Computed values

HSE06 hybrid DFT run on C_i near the a-HfO2/a-InGaZn4O7 interface, 4.3 Å into the amorphous HfO2 from interface 1, bonded to 3 O at charge +4, bonded to 1 Hf + 2 O at charge +2 (remark: one site in one model; one charge is only metastable; includes a wider rearrangement of the stack; not converged with the cell's size; this method missed its lab check; includes rebonding) finished: vertical transition level relative to the a-InGaZn4O7 valence band maximum, q = +3 → +4 = 1.08 eV, Franck-Condon shift in the final state of the +3 → +4 charge transition = 3.04 eV, ΔQ (+4/+3) = 17.4 amu^½ Å